Simulation summary

formula & space group & case & method & result \\
\hline
Ag$_2$CaGeSi & I4mm, #107 & - & DFT (LDA) & electronic density of states near the Fermi level (within about 0.2 eV) 0.278 states/eV per atom \\
NiSe (nickel monoselenide) & - & (0001)-oriented slab, about 8 Å thick & DFT-r2SCAN & electronic density of states near the Fermi level (within about 0.2 eV) 0.776 states/eV per atom \\
CoIr$_3$ & I4/mmm, #139 & - & DFT (LDA) & electronic density of states near the Fermi level (within about 0.2 eV) 1.294 states/eV per atom; average Fermi velocity 3.992 10⁵ m/s; spin polarisation near the Fermi level 2.81 %; largest single-site spin moment (m$_{max}$) 0.879 μB \\
Co$_2$Ni$_4$Pd & R-3m, #166 & (11-20) face, 3.8 Å film & r²SCAN+rVV10 & electronic density of states near the Fermi level (within about 0.2 eV) 1.004 states/eV per atom; spin polarisation near the Fermi level -66.66 %; largest single-site spin moment (m$_{max}$) 2.158 μB \\
Au$_3$La$_3$Y$_2$ & - & (001)-oriented slab, about 11 Å thick (on the ordered crystal's own axes) & WC & electronic density of states near the Fermi level (within about 0.2 eV) 1.483 states/eV per atom \\
CuTiW & - & (100)-oriented slab, about 8 Å thick (on the ordered crystal's own axes), with Pt for the outermost Cu & N12 & electronic density of states near the Fermi level (within about 0.2 eV) 0.928 states/eV per atom \\
CrB-type tungsten monoboride & - & (1 0 0) face, 4.7 Å film & DFT (LDA) & electronic density of states near the Fermi level (within about 0.2 eV) 0.672 states/eV per atom \\
Mo$_4$W$_5$ & C2/m, #12 & (1 0 0) face, 18.9 Å film & DFT-r2SCAN & electronic density of states near the Fermi level (within about 0.2 eV) 0.771 states/eV per atom \\